Simulation summary

formula; space group; system; theory; remark; E_form [eV]
Rh14CuAl; P4/mmm; neutral Cu-on-Rh antisite (site 2 of 5), 32-atom cell, from the pure elements; N12; doubtful: it includes the strain energy of another functional's geometry; 0.5